DFT results

[r2SCAN] In-Ga-O in the amorphous phase (In:Ga at. ratio 2:1), In atom (bonded to 6 O; 3.77 Å from the defect) at interstitial H (charge -1; as H on metal; nearest metals In at 1.7 Å, Ga at 2.6 Å, In at 2.8 Å, In at 3.0 Å and In at 3.4 Å) (remark: such values missed their lab check, which had only other elements; a learned potential made the glass; usually not the lowest form at this charge; includes a lasting rearrangement of the glass): quadrupole coupling C_Q of ¹¹⁵In = 178 MHz, field-gradient asymmetry η = 0.89
[HSE06 on r²SCAN geometries] In-Zn-O in the amorphous phase (In:Zn at. ratio 5:1), In atom (bonded to 5 O; 3.27 Å from the defect) at interstitial H (charge -1; as H on metal; nearest metals In at 1.9 Å, In at 1.9 Å, In at 3.1 Å, In at 3.3 Å and Zn at 3.4 Å) (remark: such values missed their lab check, which had only other elements; a learned potential made the glass; usually not the lowest form at this charge): quadrupole coupling C_Q of ¹¹⁵In = 207 MHz
[HSE06 on r²SCAN geometries] In-Ga-O in the amorphous phase (In:Ga at. ratio 3:1), In atom (bonded to 5 O; to 6 O without the defect; 2.45 Å from the defect) at an O vacancy holding one H (charge -1; as H on metal; the missing O was bonded to 3 In and 1 Ga; nearest metals Ga at 1.7 Å, In at 1.9 Å, In at 2.4 Å, In at 2.5 Å and In at 3.6 Å) (remark: such values missed their lab check, which had only other elements; a learned potential made the glass; it may ionize in a larger cell; metals trap two of the electrons, and in HSE06 such forms are almost never as stable as charge +1): quadrupole coupling C_Q of ¹¹⁵In = 330 MHz
[LAK on r²SCAN geometries] amorphous In-Zn oxide (In:Zn = 2:1), In atom (bonded to 5 O; 3.07 Å from the defect) at interstitial H (charge -1; as H on metal; nearest metals Zn at 1.6 Å, Zn at 1.8 Å, Zn at 2.9 Å, In at 2.9 Å and In at 3.1 Å) (remark: such values missed their lab check, which had only other elements; a learned potential made the glass; usually not the lowest form at this charge): quadrupole coupling C_Q of ¹¹⁵In = -237 MHz